DFT results

Compound, Space group, Case, Method, Remark, Result
"dried non-crystalline SiO2 featuring exposed, strained Si sites and free OH groups at an areal density of 1.4 nm⁻²", -, "aniline adsorbed, 1.45 nm² surface unit cell", transition-state theory on r2SCAN+rVV10, not checked against measurements; one patch of a glass that a learned potential made; the slab has a lower form, Arrhenius E_des for intact molecular desorption at 250 °C 1.63 eV; log10 of the prefactor of molecular desorption in s⁻¹ at 250 °C 18.4; log10(k_des/s⁻¹) for molecular desorption at 150 °C -1.0; log10(k_des/s⁻¹) for molecular desorption at 250 °C 2.7; log10(k_des/s⁻¹) for molecular desorption at 350 °C 5.2; log10(k_des/s⁻¹) for molecular desorption at 450 °C 7.0
isolated W atom on substrate-free 1T-HfSe2 single layer with a cross-layer Se vacancy pair on nearest-neighbour top and bottom sites, -, -, RPBE on r2SCAN+rVV10 geometries, the same calculation in r2SCAN+rVV10 missed its lab check; includes a lasting relaxation of the sheet; the empty opening is metastable, "binding energy at the global-minimum site with respect to the free atom, positive if bound 4.62 eV; energy at the global minimum site vs. adatom on the pristine sheet -0.78 eV"
the reaction CH3NCH* → CH3N* + CH* on Al/Co-terminated CoAl(110), -, -, r2SCAN+rVV10//rev-vdW-DF2, not checked against measurements; the slab's lower magnetic state isn't used, reaction energy at infinite separation of the adsorbed species -0.20 eV
the reaction MoO(OH)F2* → MoOF2* + OH* on Mo(110), -, -, harmonic transition-state theory on optB88-vdW//rev-vdW-DF2, the same calculation in rev-vdW-DF2 missed its lab check on barriers; the saddle has no imaginary mode on a rigid slab, "log10 of the forward rate coefficient in s⁻¹ at 200 °C 9.1; log10 of the forward rate coefficient in s⁻¹ at 300 °C 9.9; log10 of the forward rate coefficient in s⁻¹ at 400 °C 10.4; log10 of the reverse rate constant in s⁻¹ at 300 °C, per site at unit coverages 6.9"
"aqueous conversion of [In(NH3)4(H2O)2]³⁺ (octahedral, singlet) to [In(NH3)4(H2O)]³⁺ (trigonal bipyramidal, singlet)", -, stoichiometry completed with H₂O(l), PBE0-D3(BJ)/SMD//B3LYP-D4 with no outer waters, not checked against measurements, standard Gibbs free energy change at 25 °C 18.5 kJ/mol
gas-phase dissociative ionization e⁻ + Ag(dmae) → Ag + dmae⁺ (rearranged) + 2 e⁻, -, dmae: 2-dimethylaminoethoxo, PBE0-D3(BJ)//ωB97X-D3(BJ), not checked against measurements, thermodynamic threshold (T = 0 K) 6.94 eV
"Lu-doped InGaZnO4 (R3m, 25% of Zn sites substituted, 3.1×10²¹ cm⁻³)", -, "layered Ga/Zn ordering, periodically repeated neutral impurities, r2SCAN lattice of the pure host crystal, spin-orbit coupling not included", TASK on r2SCAN geometries, the same calculation in HSE06 missed its lab check, "optical effective mass for E ∥ c (pure host, rigid bands, equal electron count) 1.07 m_e; rigid-band optical mass m*_opt perpendicular to c of the undoped crystal at matched electron density 0.549 m_e"
cubic Ta (elemental tantalum), Im-3m, substitutional Sc (Sc_Ta), GGA-PBEsol, this method missed its lab check, "hydrostatic strain-induced shift in formation energy at ΔV/V = -1.5% 58 meV; hydrostatic strain-induced shift in formation energy at ΔV/V = +1.5% -62 meV; formation energy relative to the unstrained crystal at -2% biaxial strain in the (110) plane 57 meV; formation energy relative to the unstrained crystal at +2% biaxial strain in the (110) plane -93 meV; strain-induced shift in formation energy, uniaxial stress along [100], ε = -1% 9 meV; strain-induced shift in formation energy, uniaxial stress along [100], ε = +1% -12 meV"
unsupported (10-10) nanosheet of 6 cation layers taken from the wurtzite polymorph of AlN (P6_3mc), -, "2 by 1 cell, each surface having taken up 4 H2O for every 31 Å²", PBEsol on r2SCAN+rVV10 geometries, not checked against measurements; sensitive to the arrangement of H, abs(E_vac(top face) − E_vac(bottom face)) 0.00 eV
gaseous TaCl4(NEtMe), -, name: tetrachloro(ethylmethylamido)tantalum, ωB97M-V//ωB97X-D3(BJ), -, anion energy change on optimisation from the neutral molecule's geometry -0.30 eV
orthorhombic ordered Mg0.5Cd0.5, Pmma, "relaxed using the r2SCAN functional, b the shortest axis and c the longest", GGA-PBEsol, -, "specific Sharvin conductance, (001) plane 0.568 ×10¹⁵ S/m²; specific Sharvin conductance, (100) plane 0.610 ×10¹⁵ S/m²; specific Sharvin conductance, (010) plane 0.678 ×10¹⁵ S/m²; specific Sharvin conductance, (110) plane 0.673 ×10¹⁵ S/m²; specific Sharvin conductance, (101) plane 0.592 ×10¹⁵ S/m²; specific Sharvin conductance, (011) plane 0.639 ×10¹⁵ S/m²"
hexagonal IrAl3, P63/mmc, O interstitial (O_i), LAK + defect scattering theory, not checked against measurements; the lattice has imaginary phonons in one or more functionals, "average residual resistivity per at.% over crystal directions, dilute limit 18.0 μΩ cm per at.%"
rhombohedral LiNbO3 (lithium metaniobate), R3c, "LiNbO3-type phase, under pure shear stress on (0001) along [-1100]", r²SCAN, -, strain perpendicular to the slip plane at a shear strain of 1.4% 0.0 %; strain perpendicular to the slip plane at a shear strain of 3.5% 0.1 %; strain perpendicular to the slip plane at a shear strain of 7% 0.4 %; strain perpendicular to the slip plane at a shear strain of 10.5% 0.9 %; strain perpendicular to the slip plane at a shear strain of 14% 1.6 %; strain perpendicular to the slip plane at a shear strain of 17.5% 2.6 %
SiH3SiH on Si-terminated hexagonal MoSi2(10-11), -, -, rev-vdW-DF2, "the surface itself rearranges; some starts fell apart, so it may be short-lived", "shortest silicon-silicon bond from adsorbate to surface 2.29 Å; shortest adsorbate-to-substrate Si–Mo bond distance 2.49 Å; shortest adsorbate-to-substrate H–Mo bond distance 1.79 Å; r_max(Si–H), adsorbate-internal bonds 1.80 Å; length of the Si–Si bond in the adsorbed state 2.38 Å"
gas-phase dissociative ionization e⁻ + Nb(NtBu)Cl2 → Nb(NtBu)Cl⁺ + Cl + 2 e⁻, -, -, B2GP-PLYP-D3(BJ)//ωB97X-D3(BJ), not checked against measurements, thermodynamic threshold (T = 0 K) 11.72 eV
polar orthorhombic (Pca21) Hf0.5Zr0.5O2 with Al on 6.25% of the cation sites and compensating vacancies on 1.56% of the O sites, -, "(001)-oriented film, ε = +2% (biaxial), one Hf15Zr15Al2O63 special quasirandom structure, monodomain, x1 along the long cell axis, x3 along P referenced to fluorite", GGA-PBEsol, not checked against measurements, elastic stiffness C44 67 GPa; elastic stiffness C55 32 GPa; elastic stiffness C66 75 GPa
non-crystalline In-Ga oxide of metal composition In:Ga = 3:1, -, "O atom (bonded to 3 In at 2.04 to 2.07 Å), quenched sample no. 3, free of defects", HSE06 on r2SCAN geometries, such values missed their lab check; a learned potential made the glass, ¹⁷O C_Q 5.95 MHz
"stack of α-In2Se3 (fourfold side down), α-In2Se3 (fourfold side down) and α-In2Se3 (fourfold side up) (bottom to top) in AbBcA CaAbC BaCcB stacking", -, "bottom-up stacking notation, uppercase anions", rev-vdW-DF2 with spin-orbit coupling, "not checked against measurements; rough, as the gap is nearly or fully closed", "valence band maximum with respect to the top-side vacuum level, at 0.38 of the Γ→K distance -5.205 eV; contribution of layer 1 from the bottom to the valence band maximum 0.00 %; contribution of layer 2 from the bottom to the valence band maximum 52 %; contribution of layer 3 from the bottom to the valence band maximum 47 %; E_C − E_vac,top at 0.04 of the Γ→K path -5.218 eV; CBM weight on layer 1 from the bottom 6 %"
gaseous Bi(OtBu)3⁻, -, "doublet, anion of: tris(tert-butoxo)bismuth", ωB97X-D3(BJ), -, Hirshfeld atomic charge of Bi 0.43 e; least positive Hirshfeld charge on one tert-butoxo ligand -0.52 e; most positive Hirshfeld charge on one tert-butoxo ligand -0.38 e; Bi Hirshfeld spin population 0.71; lowest Hirshfeld spin population on one tert-butoxo ligand 0.07; highest Hirshfeld spin population on one tert-butoxo ligand 0.11
a shorted capacitor of monoclinic (P21/c) Hf0.5Zr0.5O2 (001) between Ru(0001) electrodes, -, "8 cation planes thick, ordered alloy, clamped to the polar phase's lattice, twofold axis a along the polar phase's long axis, hcp Ru strained to fit the film, abrupt single-domain model, at the wider of its two interfaces", r2SCAN+rVV10, not checked against measurements; the electrode is strained by up to 5.9%, areal number density of film Zr to electrode Ru contacts 11.4 per nm²; shortest distance from a film zirconium atom to an electrode ruthenium atom 3.02 Å; mean interfacial bond length between film Zr and electrode Ru 3.37 Å
freestanding (001)-oriented monoclinic ZrO2 (P21/c) thin film with a thickness of 6 cation layers, -, "O adatoms bound as peroxide, 1 per 27 Å² on each surface", r2SCAN+rVV10, not checked against measurements, mean cation–O bond length for 2-coordinate O at the surface 2.03 Å; Bader partial charge averaged over surface oxygen atoms bridging 2 cations -1.25 e; mean cation–O bond length for 3-coordinate O at the surface 2.07 Å; Bader partial charge averaged over surface oxygen atoms bridging 3 cations -1.28 e; mean cation–O bond length for 4-coordinate O at the surface 2.25 Å; Bader partial charge averaged over surface oxygen atoms bridging 4 cations -1.36 e
gas-phase reaction La(nPr)3 → LaH(nPr)2 + propene, -, -, PBE0-D3(BJ), not checked against measurements, enthalpy change of the reaction at 298 K 123.1 kJ/mol; entropy change of the reaction at 298 K and 1 bar 188 J/(mol K)
the reaction SiH3Cl* → SiH2Cl* + H* on Si-terminated C54-TiSi2(111) precovered with 10.3 Cl per nm², -, 1.36 nm² cell, harmonic transition-state theory on r2SCAN+rVV10//rev-vdW-DF2, "the same calculation in rev-vdW-DF2 missed its lab check on clean surfaces' barriers; the surface itself rearranges; the layer rearranges into a lower form than its reference; an adsorbed state may be short-lived; the layer has a lower arrangement that the search missed; counts from the reactant's rearranged layer; the top may be too high, as its layer is in a higher form than the reactant's; may include a further rebuilding of the surface", "log10 of the reverse rate constant in s⁻¹ at 300 °C, per site at unit coverages -2.4"
"reaction of gaseous WCl6 with 7/2 SiH3N(CH3)2(g) to give solid WSi2, 3/2 SiCl4(g), 7/2 HN(CH3)2(g) and 7/2 H2(g)", -, -, ωB97M-V with measured sublimation enthalpies and rev-vdW-DF2's formation energy of the solid, this method missed its lab check, ΔH_298K for the reaction -5.39 eV
bare copper(111), -, "reaction [CH3O3S]* + HfCp(NMe2)3 → NMe2* + [CH3O3S]Hf(C5H5)(NMe2)2* (HfCp(NMe2)3 = (cyclopentadienyl)tris(dimethylamido)hafnium) at a full inhibitor layer of methanesulfonic acid (bound by MeSO3H → CH3SO3* + ½ H2; 5.4 per nm²), less one molecule per cell,, 1.48 nm² surface unit cell", r2SCAN+rVV10, not checked against measurements; the reference layer relaxed to a lower form, "final-state energy with products adsorbed, relative to reactants at infinite separation -0.63 eV"
Ru(CH3CH) on the (10-11) surface of ruthenium, -, -, rev-vdW-DF2, this method missed its lab check, "formation energy with Ru(s), CH4(g) and H2(g) as reference states 1.79 eV"
polar orthorhombic (Pca21) HfO2 with Lu on 12.5% of the cation sites and compensating vacancies on 3.12% of the O sites, -, "zero stress, one Hf28Lu4O62 SQS supercell, coherent switching, oxygen moving across the cation planes, Pbcm pathway", GGA-PBEsol, not checked against measurements, energy barrier for polarization reversal 198.5 meV per formula unit; E_reversed − E_initial (dopants fixed in place) 13.8 meV per formula unit; P_sp (half the switching charge along c) 69.8 μC cm⁻²
amorphous In-Ga-Zn oxide (In:Ga:Zn = 1:3:6), -, "O atom (bonded to 1 Ga and 2 Zn; to 1 In, 1 Ga and 2 Zn without the defect; 2.58 Å from the defect) at interstitial H (charge -1; as H on metal; nearest metals Ga at 1.6 Å, Zn at 1.9 Å, Ga at 2.5 Å, Zn at 3.2 Å and Zn at 3.5 Å)", HSE06 on r2SCAN geometries, such values missed their lab check; a learned potential made the glass; usually not the lowest form at this charge, ¹⁷O C_Q 3.67 MHz
polar orthorhombic (Pca21) HfO2 with Mg on 3.12% of the cation sites and compensating vacancies on 1.56% of the O sites, -, "(111) film at -2% biaxial strain, one quasi-random Hf31MgO63 cell, single domain, axis 1 the long one and 3 along the polarization as counted from fluorite", r2SCAN+rVV10, not checked against measurements, 33 component of the piezoelectric stress tensor e -1.61 C/m²; 31 component of the piezoelectric stress tensor e -1.10 C/m²; 32 component of the piezoelectric stress tensor e -1.46 C/m²; 15 component of the piezoelectric stress tensor e -0.15 C/m²; 24 component of the piezoelectric stress tensor e 0.65 C/m²
"aqueous conversion of [CeF(OH)(H2O)6]²⁺ (square antiprismatic, singlet) to [CeF(OH)(H2O)5]²⁺ (capped trigonal prismatic, singlet)", -, stoichiometry completed with H₂O(l), r2SCAN-D4/SMD//B3LYP-D4 with no outer waters, not checked against measurements, standard Gibbs free energy change at 25 °C 3.8 kJ/mol
beta-Si3N4, P63/m, "Ir on Si's site, charge +1, atom: Ir with 4 N at 1.84 to 1.98 Å, part of the defect", r2SCAN ΔSCF, "such values missed their lab check, which had only other elements; the frozen core may make Ir's shifts too large; less sure, as charge may have moved towards the hole", Ir 4f core-level shift with respect to the iridium interstitial in the -3 charge state 7.25 eV; final-state contribution to the Ir 4f core-level shift relative to interstitial Ir in charge state -3 -0.24 eV
gaseous Mo(EtCp)(CO)⁻, -, "triplet, anion of: carbonyl(ethylcyclopentadienyl)molybdenum", B2GP-PLYP-D3(BJ)//ωB97X-D3(BJ), a ground state's spin is unsure; spin-contaminated; an electronic state is unsure, change in electronic energy from triplet to quintet 0.05 eV